Computed values

Calculations on tetragonal K2NiMnCl6 (space group P4/mbm) (transition: Néel) with r2SCAN+U+rVV10 fit to orders, Monte Carlo yield a T_N from exchange constants fitted to spin-configuration energies of 253 K.